r²SCAN gives LiAl(CN2)2 [Pbcn] a net magnetization of 0.00 Bohr magnetons per atom.
r2SCAN+rVV10 gives Ba2BiO3I [P21] a net magnetization of 0.00 Bohr magnetons per atom.
r²SCAN predicts that H<sub>2</sub>K<sub>3</sub>PZn [#160] has a net magnetization of 0.00 Bohr magnetons per atom.
r²SCAN predicts that C<sub>2</sub>TaZr [#194] has a net magnetization of 0.00 Bohr magnetons per atom.